First-principles data

formula	case	functional	remark	¹⁷O quadrupolar coupling constant C_Q [MHz]
low-density a-InGaZnO$_{4}$ model with ρ = 5.24 g·cm⁻³	O atom (bonded to 2 In and 1 Zn; 2.08 Å from the defect) at an O vacancy holding one H (charge -1; as H on metal; the missing O was bonded to 1 In and 2 Zn; nearest metals In at 1.7 Å, Zn at 1.8 Å, Zn at 1.9 Å, Zn at 2.5 Å and Zn at 3.2 Å)	HSE06 on r2SCAN geometries	such values missed their lab check; a learned potential made the glass; metals trap two of the electrons, and in HSE06 such forms are almost never as stable as charge +1	3.04